Sr₂HfRuO₆ (P4/mbm) / DFT (PBEsol) / magnetization M: 0.19 μB per atom
spinel magnesium thiochromite, external pressure of 5 GPa / DFT-LDA / magnetization M: 0.86 μB per atom